amorphous In-Ga-Zn oxide (In:Ga:Zn = 2:3:1), H on metal at interstitial H (charge -1)
functional: r2SCAN
remark: such values missed their lab check, which had only other elements; a learned potential made the glass; some sites include a lasting rearrangement of the glass; most sites probably have a lower form
²H quadrupole coupling e²qQ/h (C_Q), average magnitude over 8 sites: 0.069 MHz
min. absolute ²H QCC (C_Q, 8 sites): 0.031 MHz
²H C_Q magnitude (max. of 8 sites): 0.096 MHz
SD (1σ) of abs(C_Q) for ²H over 8 sites: 0.021 MHz

Si–N bond cleavage in Si(NH2)3-N(CH3)SiH3 (a cluster model of SiCN) by HF2⁻ in aqueous solution, 1 M etchant, 3 more waters treated explicitly, associative channel
functional: ωB97M-V/C-PCM//B3LYP-D4
remark: this method missed its lab check; the change with temperature is unreliable; probably overstates the barrier, as another protonated group would leave first; ωB97M-V's Si-N barriers are far below those from measured etch rates
log10(k_Eyring/s⁻¹) per bond at 80 °C with 1 mol/L etchant: 1.7

ZrO2 (polar orthorhombic Pca2₁) doped with In on 12.5% of the cation sublattice and charge-balanced by vacancies on 3.12% of O sites, no applied stress, one SQS realization with cell contents Zr28In4O62
functional: r2SCAN+rVV10
mean static k value at fixed strain: 25.5
static dielectric constant for E ∥ a (long axis), clamped cell: 21.1
static relative permittivity εr along the b axis at constant strain: 24.9
static dielectric constant along the polar c axis at fixed strain: 30.4

free-standing (101) slab of nonpolar orthorhombic (Pbcn) Hf0.5Zr0.5O2 with 12 cation layers, Miller indices referred to a 4.9 × 5.7 × 5.2 Å cell, alternating Hf and Zr planes, clean surface
functional: r2SCAN+rVV10
remark: not checked against measurements
mean cation q_Bader (cation layer 7 from the higher-E_vac face): 2.68 e
mean cation q_Bader (cation layer 8 from the higher-E_vac face): 2.68 e
mean cation q_Bader (cation layer 9 from the higher-E_vac face): 2.68 e
mean cation q_Bader (cation layer 10 from the higher-E_vac face): 2.66 e
mean cation q_Bader (cation layer 11 from the higher-E_vac face): 2.65 e
mean cation q_Bader (cation layer 12 from the higher-E_vac face): 2.61 e

wurtzite AlN doped with La (8.33% of all cation sites), with the dopants restricted to alternating c-planes, monodomain state, Al44La4N48 cell at its equilibrium lattice parameters
functional: HSE06
remark: the same calculation in r2SCAN+rVV10 missed its lab check
d33: 4.9 pm/V
d31: -2.3 pm/V
d15: -5.0 pm/V
piezoelectric strain coefficient d33,f of a laterally clamped film, along c: 3.60 pm/V

zincblende Ge0.5Si0.5 (space group F-43m, no. 216), erbium substitutional on silicon
functional: r2SCAN with HSE06 band edges
remark: not converged with the cell's size; a charge may not be stable; this method missed its lab check on levels
zero-phonon energy for electron capture at a centre of charge 0: 0.61 eV
Franck–Condon relaxation energy on electron trapping by the 0 charge state: 0.25 eV
mean phonon energy ħω for electron capture at q = 0: 17 meV
S (Huang–Rhys, lower bound) for e⁻ capture at q = 0: 14.6
classical NMP barrier (e⁻ capture, initial charge state 0): 0.14 eV
emission bandwidth at room temperature for electron capture by a center of charge 0: 0.27 eV

gas-phase reaction [Y(vinyl)3]2 → 2 Y(vinyl)3
functional: CCSD(T)//PBE0-D3(BJ)
remark: not checked against measurements
enthalpy of dissociation at 298 K: 218.1 kJ mol⁻¹

isolated neutral In–Os atom pair, lowest state found, E(AB) − E(A) − E(B)
functional: scalar-relativistic ωB97M-V
remark: not checked against measurements
interaction energy at a separation of 0.9 Å: 452.1 eV
interaction energy at a separation of 1 Å: 284.2 eV